| Formula | Space group | Method | Result |
|---|---|---|---|
| orthorhombic BaTm$_{2}$NiO$_{5}$ | Pnma | r2SCAN+U | avg. Bader vol. (Ba) 22.0 Å^3; avg. Bader vol. (Tm) 11.8 Å^3; avg. Bader vol. (Ni) 9.4 Å^3; avg. Bader vol. (O) 12.6 Å^3 |
| SmCo3P2 | Pmmn | DFT (r2SCAN) | avg. Bader vol. (Sm) 15.8 Å^3; avg. Bader vol. (Co) 11.3 Å^3; avg. Bader vol. (P) 15.2 Å^3 |
| monoclinic Ba$_{3}$CuSb$_{2}$O$_{9}$ | C2/m | r2SCAN+U | avg. Bader vol. (Ba) 21.2 Å^3; avg. Bader vol. (Cu) 8.9 Å^3; avg. Bader vol. (Sb) 8.9 Å^3; avg. Bader vol. (O) 12.7 Å^3 |
| triclinic CrMoTe$_{4}$ | P1 | r2SCAN+rVV10 | avg. Bader vol. (Cr) 11.7 Å^3; avg. Bader vol. (Mo) 16.3 Å^3; avg. Bader vol. (Te) 32.2 Å^3 |
| orthorhombic Eu$_{2}$CrO$_{3}$ | Immm | r2SCAN+U | avg. Bader vol. (Eu) 16.9 Å^3; avg. Bader vol. (Cr) 12.9 Å^3; avg. Bader vol. (O) 12.8 Å^3 |
| orthorhombic Y$_{2}$CuGaGe$_{2}$ | Pmm2 | DFT (r2SCAN) | avg. Bader vol. (Y) 16.3 Å^3; avg. Bader vol. (Cu) 18.1 Å^3; avg. Bader vol. (Ga) 20.9 Å^3; avg. Bader vol. (Ge) 24.1 Å^3 |
| monoclinic Ni$_{3}$IrGa | P2$_{1}$/c | DFT (r2SCAN) | avg. Bader vol. (Ni) 10.7 Å^3; avg. Bader vol. (Ir) 16.4 Å^3; avg. Bader vol. (Ga) 11.1 Å^3 |
| tetragonal TiVPt$_{2}$ | P4/mmm | DFT (r2SCAN) | avg. Bader vol. (Ti) 9.7 Å^3; avg. Bader vol. (V) 9.9 Å^3; avg. Bader vol. (Pt) 19.8 Å^3 |
| tetragonal KNaTl$_{2}$Br$_{8}$ | I-4 | r2SCAN+rVV10 | avg. Bader vol. (K) 20.6 Å^3; avg. Bader vol. (Na) 10.6 Å^3; avg. Bader vol. (Tl) 22.2 Å^3; avg. Bader vol. (Br) 39.2 Å^3 |
| trigonal HfZr$_{2}$N$_{3}$ | P-3m1 | DFT (r2SCAN) | avg. Bader vol. (Hf) 10.9 Å^3; avg. Bader vol. (Zr) 11.6 Å^3; avg. Bader vol. (N) 12.4 Å^3 |
| KNb13O33 | C2/m | DFT (r2SCAN) | avg. Bader vol. (K) 20.6 Å^3; avg. Bader vol. (Nb) 9.4 Å^3; avg. Bader vol. (O) 15.4 Å^3 |
| hexagonal Pr$_{2}$Co$_{7}$B$_{3}$ | P6/mmm | DFT (r2SCAN) | avg. Bader vol. (Pr) 17.2 Å^3; avg. Bader vol. (Co) 12.1 Å^3; avg. Bader vol. (B) 8.6 Å^3 |
| trigonal SrGeWO$_{6}$ | P312 | DFT (r2SCAN) | avg. Bader vol. (Sr) 17.6 Å^3; avg. Bader vol. (Ge) 6.1 Å^3; avg. Bader vol. (W) 8.7 Å^3; avg. Bader vol. (O) 14.7 Å^3 |
| tetragonal NbAu$_{3}$ | P4/mmm | DFT (r2SCAN) | avg. Bader vol. (Nb) 14.1 Å^3; avg. Bader vol. (Au) 18.6 Å^3 |
| YSF | R-3m | DFT (r2SCAN) | avg. Bader vol. (Y) 13.6 Å^3; avg. Bader vol. (S) 31.6 Å^3; avg. Bader vol. (F) 13.3 Å^3 |
| orthorhombic BiOF | Pnma | r2SCAN+rVV10 | avg. Bader vol. (Bi) 17.2 Å^3; avg. Bader vol. (O) 12.4 Å^3; avg. Bader vol. (F) 13.1 Å^3 |
| monoclinic Cu$_{3}$AsSeS$_{3}$ | Cm | DFT (r2SCAN) | avg. Bader vol. (Cu) 13.7 Å^3; avg. Bader vol. (As) 16.8 Å^3; avg. Bader vol. (Se) 25.8 Å^3; avg. Bader vol. (S) 22.5 Å^3 |
| TiV5Cr6 | Immm | DFT (r2SCAN) | avg. Bader vol. (Ti) 10.6 Å^3; avg. Bader vol. (V) 12.0 Å^3; avg. Bader vol. (Cr) 14.7 Å^3 |
| Ba3Al2Si2 | Immm | DFT (r2SCAN) | avg. Bader vol. (Ba) 31.2 Å^3; avg. Bader vol. (Al) 20.8 Å^3; avg. Bader vol. (Si) 43.1 Å^3 |
| orthorhombic Mg$_{5}$In$_{2}$Sn | Immm | DFT (r2SCAN) | avg. Bader vol. (Mg) 9.4 Å^3; avg. Bader vol. (In) 42.5 Å^3; avg. Bader vol. (Sn) 48.4 Å^3 |
| DyCu4Al8 | I4/mmm | DFT (r2SCAN) | avg. Bader vol. (Dy) 16.9 Å^3; avg. Bader vol. (Cu) 18.4 Å^3; avg. Bader vol. (Al) 12.9 Å^3 |
| tetragonal Ti$_{5}$TaZn$_{4}$ | P4/mmm | DFT (r2SCAN) | avg. Bader vol. (Ti) 12.1 Å^3; avg. Bader vol. (Ta) 22.8 Å^3; avg. Bader vol. (Zn) 18.9 Å^3 |
| Ti4Mo3Ga | Pmmm | DFT (r2SCAN) | avg. Bader vol. (Ti) 10.6 Å^3; avg. Bader vol. (Mo) 21.2 Å^3; avg. Bader vol. (Ga) 19.7 Å^3 |
| AcIO5 | C2/c | DFT (r2SCAN) | avg. Bader vol. (Ac) 21.8 Å^3; avg. Bader vol. (I) 8.8 Å^3; avg. Bader vol. (O) 16.6 Å^3 |